First-principles data

Substitutional Au (Au_Ge) in α-germanium (at the measured lattice, charge 0, spin 1/2, about Cs symmetry, nucleus: Ge with 4 Ge at 2.44 to 2.45 Å, 2.44 Å from the atom with the most spin, mean of 2 alike) was studied in DD-PBE0 on HSE06 geometries (remark: sensitive to the k-mesh; rough, as it's sensitive to the k-mesh; the isotropic part lacks core polarization), where its isotropic ⁷³Ge hyperfine coupling a equals -6.24 MHz and its axial ⁷³Ge hyperfine coupling b (A∥ = a + 2b) equals -2.15 MHz. Al on Ge's site next to interstitial H in α-quartz GeO2 (space group P3121) (charge +1, spin 1/2, about C1 symmetry, nucleus: Ge with 4 O at 1.72 to 1.83 Å, 1.83 Å from the atom with the most spin) was studied in r2SCAN on HSE06 geometries (remark: HSE06, which gave the structure, may spread the hole too far; the isotropic part lacks core polarization), where its isotropic ⁷³Ge hyperfine coupling a equals 11.6 MHz and its axial ⁷³Ge hyperfine coupling b (A∥ = a + 2b) equals 0.34 MHz.